monoclinic ordered Cd0.75Zn0.25Se0.75Te0.25 (space group Cm), uniaxial strain ε = -0.75% along [100]
functional: MACE-MPA-0 (machine-learned potential)
remark: without LO-TO splitting
highest zone-center phonon frequency: 177 cm⁻¹

Zr2InN (space group P63/mmc), -0.75% uniaxial strain along [0001]
functional: PET-OMat-S (machine-learned potential)
remark: without LO-TO splitting
highest zone-center phonon frequency: 497 cm⁻¹